First-principles data

MACE-MPA-0 (machine-learned potential) run on magnesium molybdate (I41/amd) (remark: doubtful: it includes the strain energy of another functional's geometry) finished: energy relative to the Cmcm phase = 80.84 meV/atom
PET-OMAD-S (machine-learned potential) run on vanadium monoboride (I41/amd) finished: energy relative to the Cmcm phase = 2.17 meV/atom